DFT results

formula, symmetry, system, method, remark, result, experiment
alpha-HGaO₂, No. 62, "(010) surface, slab thickness = 6.0 Å", HSE06@PBE, -, ionization energy 8.8 eV, -
Ge4STe3, Cm, -, RPBE, doubtful: it includes the strain energy of another functional's geometry, energy of formation -0.1 eV/atom, -
GaAlP₂, No. 156, "neutral aluminum vacancy (V_Al) (site 2 of 3), calculated in a cell of 36 atoms", rSCAN, -, net spin moment of the cell 1 μB; largest spin moment on one atom 0.221 μB, -
delta-titanium mononitride, -, -, PBE, -, lattice constant a 4.250 Å; density 5.355 g/cm³; mean distance to the nearest neighbour 2.125 Å; mean distance from Ti to its 6 nearest neighbours 2.125 Å, "a = 4.242 Å (cubic), density = 5.43 g/cm³ (theoretical density)"
Li2AgP, P63/mmc, "(0001) surface, 11.5 Å film", PBE, -, density of states within about 0.2 eV of the Fermi level 0.069 states/eV per atom, -
GaAl₃O₆, No. 146, "germanium-for-gallium substitution (Ge_Ga), site fraction 1/4", PBE, doubtful: it includes the strain energy of another functional's geometry, substitution energy 2.8 eV, -
Mg₂CdZn₂S₅, No. 160, "(112̄0) surface, slab thickness = 7.9 Å", PBE, -, ionization energy 6.1 eV, -
CuAu-ordered AlGaAs₂, No. 115, -, r2SCAN, -, density 4.487 g/cm³; mean distance to the nearest neighbour 2.455 Å; mean distance from Ga to its 4 nearest neighbours 2.459 Å; mean distance from Al to its 4 nearest neighbours 2.453 Å, -
TiNbGe4, F222, -, PET-OMAD-S (machine-learned potential), -, bulk modulus 131 GPa, -
Mo₄S₃Se₃Te₂, No. 156, "antimony-for-molybdenum substitution (Sb_Mo) (site 2 of 4), Sb doping level: 8.33%", r2SCAN+D3(BJ), doubtful, net spin moment of the cell 0.096 μB; largest spin moment on one atom 0.040 μB, -
bismuth(III) arsenate, No. 14, "neutral interstitial hydrogen (Hᵢ), pure-element reservoirs, 24-atom supercell", SevenNet-l3i5 (machine-learned potential), -, defect formation energy 0.0 eV, -
Cs₂PbGeI₆, No. 26, -, PBE0@PBE, -, calculated band gap 3.5 eV, -
K3AuO, Pm-3m, -, PBEsol, -, shear modulus (Hill average) 12.66 GPa; Young's modulus (Hill average) 31.70 GPa; elastic constant C11 46.76 GPa; elastic constant C12 8.59 GPa; elastic constant C44 9.56 GPa, -
CdZnSeTe, R3m, "(11-20) surface, 8.8 Å film", PBE, -, surface energy 0.2 J/m2, -
AlAsN2O, Cc, "(010) surface, 5.8 Å film", r2SCAN+D3(BJ)-ATM, -, electron affinity 4.2 eV, -
cubic indium(III) phosphide, No. 216, "(110) surface, slab thickness = 12.5 Å", r2SCAN, -, calculated band gap 1.5 eV, "bulk InP (sphalerite, F-43m): band gap = 1.35 eV (at Γ)"
Co₃Pd, No. 44, -, MEAM (force field), -, volume 12 Å³/atom, -
In₃Al₂As₄Sb, No. 1, "lead-for-indium substitution (Pb_In) (site 1 of 3), site fraction 1/9", PBE, doubtful: it includes the strain energy of another functional's geometry, substitution energy 1.1 eV, -
antifluorite potassium hexachlororhenate(IV), No. 225, -, AM05, not the ground state, net moment 0.3 μB/atom, -
D023 ZrAl3, I4/mmm, "(100) surface, 4.0 Å film", r2SCAN, doubtful, density of states within about 0.2 eV of the Fermi level 0.574 states/eV per atom, -
SnPt₃S₂Se₆, -, ultrathin sheet, r2SCAN, -, energy of mixing from Pt2SSe3 and Sn2SSe3 as such sheets -4.443 meV/atom, -
V₂MoO₈, No. 8, "ultrathin sheet, 1 monolayer", r2SCAN+rVV10, -, calculated band gap 1.6 eV, -
MnP-type palladium monosilicide, -, "(100) surface, slab thickness = 8.3 Å", PBEsol, -, mean distance to the nearest neighbour 2.403 Å; distance between the film's outermost nuclei 7.270 Å; shortest distance between two atoms 2.363 Å, -
hafnium monocarbide, No. 139, "neutral hafnium vacancy (V_Hf), Hf-rich chemical potentials, 32 atoms per supercell, biaxial ε_∥ = +1% in (001)", PET-OMat-S (machine-learned potential), -, defect formation energy 8.9 eV, -
B₄P₃N, No. 215, -, GFN1-xTB (tight binding), -, hole mass (harmonic mean over directions) 0.313 m_e; shear modulus (Hill average) 159.8 GPa; Young's modulus (Hill average) 376.8 GPa; highest zone-centre vibration of the computed cell 831.2 cm⁻¹; energy of mixing from BN and BP in the F-43m structure 303.8 meV/atom; Poisson's ratio (Hill average) 0.179, -
AgCuAl₄, No. 67, -, PET-MAD-S 1.6 (machine-learned potential), -, energy of formation 0.0 eV/atom, -
In4GaAs2Sb3, Cm, "(010) surface, 8.9 Å film", PBEsol, -, electron affinity 3.9 eV, -
Ge3Sn3N8, Pm, -, PBE, doubtful, hole mass (harmonic mean over directions) 1.613 m_e, -
Al₂BN₃, -, "neutral boron vacancy (V_B) in a sheet, calculated in a cell of 24 atoms", PBEsol, -, net spin moment of the cell 3 μB; largest spin moment on one atom 0.616 μB, -
HfZr₂N₃, No. 164, "niobium-for-zirconium substitution (Nb_Zr) (site 2 of 3), Nb doping level: 8.33%", r2SCAN, -, lattice constant a 3.216 Å; lattice constant c 15.83 Å; mean distance from the doped site to its 6 nearest neighbours 2.328 Å; change in volume per atom -0.592 %, -
Ag5NiSn2, Pmm2, -, PBE, -, density of states within about 0.4 eV of the Fermi level 0.352 states/eV per atom, -
NbNi₃, No. 59, "(100) surface, slab thickness = 6.4 Å", LDA, doubtful: it includes the strain energy of another functional's geometry, surface energy 2.8 J/m2, -